According to an optimally tuned hybrid with spin-orbit coupling, CuZn2AlSe4 (I-42m) has a calculated energy gap of 2.8 eV.
At the r2SCAN meta-GGA level, NaCuSn2 (Cmcm) shows a modulus of rigidity of 16 GPa and a Young's modulus of 42 GPa.
According to HSE06 hybrid DFT, BaAg2GeTe4 (I222) has a net magnetic moment μ of 0.0 μ_B/atom.
According to r2SCAN meta-GGA, Zr4BN3 (Pm-3m) has a superconducting gap variation across the Fermi surface (r2SCAN, SOC-corrected where applicable) of 62 %, a clean-limit London penetration depth (r2SCAN, with any spin-orbit correction) of 47 nm, a clean-limit coherence length (r2SCAN, with any SOC correction) of 111 nm, a product λ⟨ω²⟩ of EPC constant and mean square phonon frequency in r2SCAN, with any SOC correction of 1065 meV² and a logarithmic average phonon frequency ω_log in r2SCAN, including any spin-orbit correction of 31.1 meV.
According to r2SCAN meta-GGA, MgSiSbP (I2_12_12_1) has a bulk modulus B of 59 GPa.
According to r2SCAN meta-GGA, ScHfN (P3m1) has a modulus of rigidity of 72 GPa and a Young's modulus of 185 GPa.
According to r2SCAN+rVV10, barite-type strontium sulphate has a calculated energy gap of 7.0 eV.
According to r2SCAN+rVV10, KPd2As2 (I4/mmm) has a bulk modulus B of 76 GPa.
At the Meep, on r2SCAN level, Ti3W13 (R-3m) shows a dense-line contrast of the mask of 89.6 % and a best focus (BF) difference between two pitches on the photomask of 11.8 nm.
According to r2SCAN's bands fitted to HSE06's (with spin-orbit coupling), Ba2AgInO4 (P4/mmm) has a HSE06+SOC band gap of the bands used of 2.48 eV.
According to DD-r2SCANH with spin-orbit coupling, palladium thiophosphate (P-3m1) has a DD-r²SCANH direct–fundamental gap difference Eg,dir − Eg of 0.22 eV.
At the rev-vdW-DF2 level, SrSbSe2F (P4/nmm) shows a formation energy of -1.8 eV atom⁻¹.
According to r2SCAN meta-GGA, the (101) surface of Ir2ZrSi (Pnma) has an electron work function of 3.7 eV.
According to r2SCAN meta-GGA, the (210) facet of rock salt tin monoarsenide (Fm-3m) has a surface energy σ of 0.5 J/m².
At the r2SCAN+rVV10 level, Sc4As3S (Cmmm) shows a formation energy of -1.8 eV atom⁻¹.
At the r2SCAN meta-GGA level, the (110) facet of Mg2ZnS3 (Cmc2_1) shows a surface energy σ of 0.6 J/m².
According to r2SCAN meta-GGA, Zn4V2O9 (P2_1) has an electronic contribution to the dielectric constant of 4.27, a frequency of the softest optical mode at the Brillouin-zone center of 58 cm-1, a max. Gamma-point phonon frequency (incl. LO/TO splitting) of 987 cm-1, a wavenumber of the lowest infrared-active vibration of 58 cm-1 and a static birefringence Δn(0) of 0.502.
At the r2SCAN meta-GGA level, the (332) surface of Hf2Ni (I4/mcm) (no spin) shows an electron work function of 4.0 eV.
At the r2SCAN+rVV10 level, NaScSnO4 (Pmc2_1) shows a modulus of rigidity of 73 GPa and a Young's modulus of 185 GPa.
According to r2SCAN meta-GGA, SrNiSn2 (Cmcm) has a formation energy of -0.5 eV atom⁻¹.
At the r2SCAN meta-GGA level, Ti5Si (R32) shows a net magnetic moment μ of 0.0 μ_B/atom.
According to r2SCAN+D4, vanadium hemicarbide (P-3m1) has a bulk modulus B of 240 GPa.
At the r2SCAN meta-GGA level, the (102) facet of La3RhSn (Pnma) shows a surface energy σ of 0.9 J/m².
At the r2SCAN+U level, GaVO3 (P63/mmc) shows a formation energy of -2.3 eV atom⁻¹.
According to r2SCAN meta-GGA, SrAg2GeS4 (I222) has a static εr of 13.
According to r2SCAN meta-GGA, Ag2CdSiS4 (Pmn21) has a formation energy of -0.6 eV atom⁻¹.
At the r2SCAN+rVV10 level, thallium dodecahydro-closo-dodecaborate (Fm-3) shows a mean atomic volume of 11 Å³ per atom.
At the r2SCAN+rVV10 level, LaSeS (P21/c) shows a net magnetic moment μ of 0.0 μ_B/atom.
At the r2SCAN meta-GGA level, CuHgInTe3 (Cm) (remark: without scattering by electrons) shows a lattice thermal conductivity κa at 300 K from r2SCAN BTE calculations of 1.65 W/m·K, a component of the lattice thermal conductivity tensor along b at 300 K (DFT-r2SCAN, BTE) of 1.91 W/m·K, a κL,c(300 K) from DFT (r2SCAN) + phonon BTE of 1.58 W/m·K, a Tr(κL)/3 of the isotopically pure material at 300 K (BTE, r2SCAN functional) of 1.68 W/m·K and a κL along the highest-κ direction at 300 K (r2SCAN, BTE) of 1.91 W/m·K.
At the HSE06 hybrid DFT level, Tl2CdGeTe4 (I-42m) shows an electronic contribution to the dielectric constant of 10.30, a frequency of the softest optical mode at the Brillouin-zone center of 20 cm-1 and a max. Gamma-point phonon frequency (incl. LO/TO splitting) of 234 cm-1.
According to HSE06 hybrid DFT, monoclinic zirconium(IV) molybdate (C2/c) has a calculated direct gap Eg^dir of 4.45 eV.
At the r2SCAN meta-GGA level, the (001) facet of MnFe2Sn3 (Cmmm) shows an electron work function of 4.7 eV.